Crystal; Space group; System; Functional; Result
L12 VRh3; -; -; MS1; "electronic density of states near the Fermi level (within about 0.2 eV) 0.482 states/eV per atom; average Fermi velocity 5.289 10⁵ m/s"
TiRhCu; C2/c; -; BLYP; electronic density of states near the Fermi level (within about 0.2 eV) 0.541 states/eV per atom
ScWO4; Cmmm; -; HSE; electronic density of states near the Fermi level (within about 0.2 eV) 0.085 states/eV per atom
ZnCo3Al2; P4/mmm; on the lattice of MgCo3Al2; SCAN; electronic density of states near the Fermi level (within about 0.2 eV) 0.318 states/eV per atom
Cu3SbSe4; P-43m; -; LDA; electronic density of states near the Fermi level (within about 0.2 eV) 0.344 states/eV per atom
Ti3Cu4Ge2; P-62m; -; HSE; electronic density of states near the Fermi level (within about 0.2 eV) 0.348 states/eV per atom
VTiGe; P-62m; -; HISS; electronic density of states near the Fermi level (within about 0.2 eV) 0.467 states/eV per atom
ordered LaSn0.25Ge0.75; Cm; (010) in-plane biaxial strain of -3%, no out-of-plane cell relaxation; r²SCAN; "electronic density of states near the Fermi level (within about 0.2 eV) 0.828 states/eV per atom; total energy per atom referenced to zero strain 28.59 meV/atom; mean in-plane stress σ∥ (positive = tensile) -5.619 GPa"